a free-standing (111) film of 5 cation layers cut from cubic (fluorite, Fm-3m) CeO2, with 1 × (O replaced by 2 F) on each face per 51 Å² cell by r2SCAN+rVV10 (remark: not checked against measurements) -> average bond length d of surface F atoms with 1 cation neighbor 2.05 Å, mean q_Bader of surface F bound to 1 cation -0.65 e, average bond length of 3-fold coordinated surface F 2.51 Å, average Bader charge of 3-fold coordinated surface F -0.79 e, average bond length of 3-fold coordinated surface O 2.29 Å, average Bader charge of 3-fold coordinated surface O -1.14 e